With r²SCAN+rVV10, we obtain for SiHMe3 adsorbed on hydroxylated monoclinic HfO2(001), with 7.6 bridging OH per nm² (coverage 0.95 per nm², intact) a shortest bond from adsorbate H to surface Hf of 2.26 Å, a largest change in Si-H bond length on adsorption of 0.018 Å and a largest change in Si-C bond length on adsorption of -0.011 Å.